{"formula": "SiH₃SiH* decomposition to SiH₃* and SiH* over the Si-terminated (210) facet of HfSi (lattice parameters ordered b < c < a)", "xc": "harmonic transition-state theory on optB88-vdW//rev-vdW-DF2", "remark": "the same calculation in rev-vdW-DF2 missed its lab check on barriers; an adsorbate has partly split", "log10 of the forward rate constant in s⁻¹ (200 °C)": 5.4, "log10 of the forward rate constant in s⁻¹ (300 °C)": 6.6, "log10 of the forward rate constant in s⁻¹ (400 °C)": 7.5}
{"formula": "initially bare hexagonal La2O3(0001), after replacing 1.7 O per nm² by 2 Br each", "case": "1.20 nm² cell", "xc": "r2SCAN+rVV10", "highest occupied level of the slab's upper half (relative to vacuum) [eV]": -6.97, "lowest unoccupied level of the slab's upper half (relative to vacuum) [eV]": -2.87}
{"formula": "low-density a-InGaZnO₄ (ρ = 4.75 g/cm³)", "case": "O atom (neighbours Zn at 1.92 Å (which has 4 O), In at 2.04 Å (4 O), In at 2.11 Å (5 O); 3.0 Å from the defect) at an O vacancy (charge 0; the missing O was bonded to 2 In and 1 Ga; nearest metals Ga at 1.6 Å, In at 1.8 Å, In at 2.4 Å, Ga at 3.4 Å and In at 3.6 Å), smeared by 1 eV, energy axis anchored to the peak position measured for ZnO", "xc": "r2SCAN with half a core hole", "remark": "such values missed their lab check; a learned potential made the glass", "onset of the O K-edge absorption (where the cross-section reaches 0.25 Mb) [eV]": 531.04, "centroid of the O K-edge absorption (over 528 to 548 eV) [eV]": 538.34, "peak energy of the O K-edge absorption (1st of 4 peaks) [eV]": 534.1, "peak energy of the O K-edge absorption (2nd of 4 peaks) [eV]": 536.2, "peak energy of the O K-edge absorption (3rd of 4 peaks) [eV]": 538.2, "peak energy of the O K-edge absorption (4th of 4 peaks) [eV]": 545.4}
{"formula": "GaAl₃P₄", "sg": "No. 215", "case": "Au_Al center, ordered alloy", "xc": "G0W0@r2SCAN + r2SCAN relaxation energies", "remark": "spin-orbit coupling matters here, and is left out; less sure for a partly filled d or f shell; not converged with the cell's size; not checked against measurements", "transition level above valence band (-1/-2) [eV]": 1.57}